{"compound": "2H-AlN", "system": "complex of a substitutional Ge impurity at the Al site and a substitutional Ti impurity at the Al site, q = -1, S = 1/2, approximate Cs symmetry", "method": "HSE06 hybrid DFT", "net spin magnetization summed over all Al sites [electrons]": 0.04, "net spin magnetization summed over all Ge sites [electrons]": 0.03, "net spin magnetization summed over all N sites [electrons]": 0.08, "net spin magnetization summed over all Ti sites [electrons]": 0.85}